Computed values

PBEsol predicts that Na replacing Ba in cubic perovskite barium ruthenate in Pm-3m, No. 221 (1 of 7 replaced) has a substitution energy of 3.24 eV.

PET-MAD-S 1.6+D3(BJ) (machine-learned potential) gives Zn5S3SeTe in Imm2, No. 44 a volume of 21.5 A^3/atom.

PET-OMat-S (machine-learned potential) gives ordered Ta0.5Nb0.5Ru in P2/m, No. 10 a volume of 16.1 A^3/atom.

PBE predicts that the (11-20) surface of CdHg2STe2 in P3m1 (4.5 Å film) has a γ_surf of 0.09 J/m².

LDA predicts that Sn replacing Sb (next to 3 Al and 1 In) in ordered In0.5Al0.5Sb in R3m, No. 160 (1 of 14 replaced) (remark: doubtful: it includes the strain energy of another functional's geometry) has a substitution energy of 0.81 eV.

WC predicts that Cd replacing Sn (site 2 of 2) in Sn2Cu3Ni3 in Pm, No. 6 (25% Cd-doped) has an average DOS within approximately ±0.4 eV of the Fermi level of 0.561 states/eV per atom.

r2SCAN gives the (110) surface of AuCuAl4 in Cmme (4.4 Å film) (remark: doubtful) a D(E_F) of 0.703 states/eV per atom.

PBE0@PBE gives Pt3Cs2S2Se2 in Fmm2, No. 42 a calculated band gap E_g of 3.12 eV.